First-principles data

When an Ag atom occupying an Au lattice site in tetragonal BaAuZn2Ge in I4mm (1 of 5 replaced) is calculated with r²SCAN, the DOS within ~0.4 eV of E_F is 0.362 states/eV per atom. We ran r2SCAN+D4 on a sheet of orthorhombic ordered GaSe0.75S0.25 in Pmc21 (2-layer-thick film) and found that its cleaving energy is 0.24 J/m^2. When the monoclinic Rb2CdZn2S4(010) surface in C2/m (7.7 Å thick) is calculated with HSE06, the calculated band gap is 2.61 eV. We ran r2SCAN+D3(BJ) on hexagonal V4GaGeC2 in P-6m2 and found that its DOS within ~0.2 eV of E_F is 0.487 states/eV per atom. When tetragonal AgAu2VSe4 in P-42m is calculated with AM05+U (remark: doubtful), the conduction-band effective mass is 2.02 mₑ. We ran HSE06 on a neutral Cu interstitial defect in monoclinic ordered Mg0.2Zn0.8S0.6Te0.4 in Cm (30-atom cell, chemical potentials of the pure elements) (remark: doubtful: it includes the strain energy of another functional's geometry) and found that its E_form is 2.01 eV. We ran BEEF-vdW on a (10-10) film of AuBi (approx. thickness 12 Å, Pb instead of the outermost Bi) and found that its calculated band gap is 0.00 eV. We ran GGA-PBEsol on orthorhombic Ru2CuAl3 in Cmmm and found that its lowest ω_opt(Γ) (< 0 if imaginary) is 132.7 1/cm. When La2Ir4Sn3Ge in P-4m2 is calculated with TASK, the DOS within ~0.4 eV of E_F is 0.460 states/eV per atom. We ran r2SCAN+rVV10 on the hexagonal W2MoN3(11-20) surface in P-6m2 (8.5 Å thick) and found that its DOS within ~0.2 eV of E_F is 0.446 states/eV per atom. We ran r²SCAN on orthorhombic Ta6Cu3Pd in Amm2 and found that its atomic volume is 15.9 Å³ per atom. We ran HSE12s on a Nb atom occupying a Hf lattice site (8-fold site) in hexagonal Hf5Sn3 in P63/mcm (1 of 20 replaced) and found that its DOS within ~0.4 eV of E_F is 0.465 states/eV per atom. We ran vdW-DF2 on triclinic ordered Mg0.25Hg0.25Zn0.5Te0.5Se0.5 in P1 (remark: doubtful: it includes the strain energy of another functional's geometry) and found that its mixing enthalpy with respect to I-4 MgHgZn2Te4 and I-4 MgHgZn2Se4 is 8.546 meV/atom. When a sheet of rhombohedral titanium monofluoride (TiF) in R-3m (2-layer-thick film) is calculated with HISS, the workfunction is 3.77 eV. When the tetragonal CaY2Ru(110) surface in P4/mmm (12.0 Å thick) is calculated with rev-vdW-DF2 (remark: doubtful: it includes the strain energy of another functional's geometry), the γ_surf is 1.01 J/m^2. We ran optPBE-vdW on InGa2As2Sb in I-4m2 and found that its calculated band gap is 0.00 eV. We ran LDA on a neutral Ga vacancy defect in trigonal Mg2Ga2S5 in P-3m1 (36-atom supercell) (remark: doubtful: the run may have ended in a false, metastable or unconverged electronic or spin state) and found that its cell spin magnetic moment is 1.001 Bohr magnetons and its maximum local spin moment is 0.293 Bohr magnetons. When monoclinic LiRuBi2O6 in P21/c is calculated with r²SCAN (remark: not the ground state), the maximum local spin moment is 1.692 Bohr magnetons. When a neutral Se vacancy defect (site 5 of 9) in triclinic Ta2Sn3SSe9 in P1 (30-atom cell, chemical potentials of the pure elements) is calculated with rVV10, the E_form is 1.07 eV. When the (100) surface of CoPd2 in C2/m (19.4 Å film) is calculated with HSE06, the net spin moment is 0.95 μ_B/atom. We ran GGA-PBEsol on a Ru atom occupying a Sn lattice site in rutile tin dioxide in P42/mnm (1 of 8 replaced) and found that its substitution energy is 2.64 eV. When cubic RhPtGe in F-43m is calculated with PBEsol+DMFT, the largest persistent d-electron local moment in the paramagnet is 0.045 Bohr magnetons, the instantaneous d-shell moment (maximum over sites) is 1.176 Bohr magnetons and the quasiparticle mass enhancement is 1.074. When a W atom occupying a Ta lattice site in cubic ordered KTa0.75Nb0.25O3 in Im-3m (1 of 6 replaced) is calculated with r2SCAN+rVV10 (remark: doubtful), the cell spin magnetic moment is 0.333 Bohr magnetons and the maximum local spin moment is 0.056 Bohr magnetons. When rhombohedral Sc3S2 in R-3c is calculated with mBEEF (remark: doubtful: it includes the strain energy of another functional's geometry), the formation energy is -1.50 eV atom⁻¹.